Computed values

Q: What does PBE give for O<sub>6</sub>Pb<sub>2</sub>SrTe (space group Fm-3m) (remark: doubtful)?
A: The directionally averaged hole effective mass (harmonic mean) is 2.129 m_0.

Q: What does PBEsol give for lead tin telluride (Pb<sub>4</sub>SnTe<sub>5</sub>) (space group C2/m) (-0.5% biaxial strain in the (100) plane)?
A: The directionally averaged hole effective mass (harmonic mean) is 0.080 m_0, the E<sub>strain</sub> is 0.427 meV/atom and the average in-plane stress (σ<sub>xx</sub> + σ<sub>yy</sub>)/2 (tensile > 0) is -0.390 GPa.

Q: What does revPBE+D3(BJ) give for Al<sub>2</sub>AsInP<sub>2</sub> (space group P3m1)?
A: The directionally averaged hole effective mass (harmonic mean) is 0.247 m_0.

Q: What does GLLB-SC give for CsPbBrCl2 (space group P4/mmm) (-2% biaxial strain in the (100) plane)?
A: The directionally averaged hole effective mass (harmonic mean) is 0.199 m_0.

Task: estimate the GLLB-SC result for a 2D sheet of SeSn<sub>2</sub>Te (+1% biaxial strain in its plane) (remark: doubtful: the k-points may have missed a band edge, or a crossing of bands).
Answer: directionally averaged hole effective mass (harmonic mean) 0.112 m_0

Q: What does optB88-vdW give for nordenskiöldine (B<sub>2</sub>CaO<sub>6</sub>Sn) (at 3 GPa) (remark: doubtful)?
A: The directionally averaged hole effective mass (harmonic mean) is 2.921 m_0.

Q: What does r²SCAN give for strontium hafnium titanium oxide (Sr<sub>2</sub>HfTiO<sub>6</sub>) (space group P4/mmm) (at 12 GPa) (remark: doubtful)?
A: The directionally averaged hole effective mass (harmonic mean) is 1.188 m_0.

Q: What does TPSS give for palladium niobium selenide (Pd<sub>3</sub>Nb<sub>2</sub>Se<sub>8</sub>) (space group Pbam) (remark: doubtful)?
A: The directionally averaged hole effective mass (harmonic mean) is 0.810 m_0.

Task: estimate the PBE result for magnesium zinc oxide (MgZn<sub>6</sub>O<sub>7</sub>) (space group Cm) (+0.5% biaxial strain in the (001) plane).
Answer: directionally averaged hole effective mass (harmonic mean) 0.520 m_0, E<sub>strain</sub> 0.185 meV/atom and average in-plane stress (σ<sub>xx</sub> + σ<sub>yy</sub>)/2 (tensile > 0) 0.711 GPa

Q: What does GFN1-xTB (tight binding) give for marshite (CuI) (+2% biaxial strain in the (111) plane)?
A: The directionally averaged hole effective mass (harmonic mean) is 0.908 m_0, the E<sub>strain</sub> is 6.629 meV/atom and the average in-plane stress (σ<sub>xx</sub> + σ<sub>yy</sub>)/2 (tensile > 0) is 1.765 GPa.
Experiment gives unstrained CuI (γ, F-43m) a hole mass of 1.4 m_e.

Q: What does PBE give for Pb2ZrHfO6 (space group R3m) (remark: doubtful)?
A: The directionally averaged hole effective mass (harmonic mean) is 0.970 m_0.

Task: estimate the r2SCAN+rVV10 result for indium aluminum phosphide (InAlP<sub>2</sub>) (space group R3m) (-1.2% uniaxial strain along [11-20]).
Answer: directionally averaged hole effective mass (harmonic mean) 0.297 m_0, E<sub>strain</sub> 1.153 meV/atom and tension-positive uniaxial stress -1.350 GPa

Q: What does rev-vdW-DF2 give for Bi<sub>2</sub>GeSb<sub>2</sub>Te<sub>7</sub> (space group P3m1) (+1% biaxial strain in the (0001) plane) (remark: doubtful: the gap is so narrow that the bands may be inverted)?
A: The directionally averaged hole effective mass (harmonic mean) is 0.057 m_0.

Task: estimate the PBE result for GaAlSb2 (space group R3m) (-3% uniaxial strain along [11-20]) (remark: doubtful).
Answer: directionally averaged hole effective mass (harmonic mean) 0.086 m_0

Q: What does LDA give for a 2D sheet of Br<sub>4</sub>NaSb (remark: doubtful)?
A: The directionally averaged hole effective mass (harmonic mean) is 1.964 m_0.

Task: estimate the PBEsol result for MgCdZn2O4 (space group Amm2) (-1.6% uniaxial strain along [010]).
Answer: directionally averaged hole effective mass (harmonic mean) 0.507 m_0, E<sub>strain</sub> 1.055 meV/atom and tension-positive uniaxial stress -1.435 GPa

Task: estimate the LDA result for La2GaAlO6 (space group P4/mmm) (remark: doubtful).
Answer: directionally averaged hole effective mass (harmonic mean) 0.890 m_0

Task: estimate the LDA result for gallium aluminum arsenide (Ga<sub>3</sub>AlAs<sub>4</sub>) (space group P3m1) (at 1 GPa).
Answer: directionally averaged hole effective mass (harmonic mean) 0.139 m_0

Q: What does PBE give for yttrium aluminum oxide (YAlO<sub>3</sub>) (space group I4/mcm) (remark: doubtful)?
A: The directionally averaged hole effective mass (harmonic mean) is 0.987 m_0.

Q: What does RPBE give for zirconium titanium oxide (ZrTiO<sub>4</sub>) (space group P-4m2) (at 6 GPa) (remark: doubtful)?
A: The directionally averaged hole effective mass (harmonic mean) is 1.145 m_0.

Task: estimate the LDA result for indium gallium aluminum nitride (InGa<sub>3</sub>Al<sub>2</sub>N<sub>6</sub>) (space group P3m1).
Answer: directionally averaged hole effective mass (harmonic mean) 0.577 m_0

Q: What does PBE give for Au<sub>2</sub>Cl<sub>3</sub>Cs<sub>2</sub>I<sub>3</sub> (space group Fmm2) (-3.6% uniaxial strain along [001], other dimensions held)?
A: The directionally averaged hole effective mass (harmonic mean) is 0.166 m_0 and the tension-positive uniaxial stress is -0.730 GPa.

Q: What does PBE give for lithium beryllium arsenide (LiBeAs) (space group P6<sub>3</sub>/mmc)?
A: The directionally averaged hole effective mass (harmonic mean) is 0.373 m_0, the isotropic shear modulus μ (Hill approximation) is 35.32 GPa, the E<sub>VRH</sub> is 85.50 GPa, the C11 is 183.3 GPa and the C12 is 49.38 GPa.

Q: What does r²SCAN give for potassium bismuth oxide (KBiO<sub>2</sub>) (space group R-3m) (at 2.5 GPa) (remark: doubtful)?
A: The directionally averaged hole effective mass (harmonic mean) is 2.038 m_0.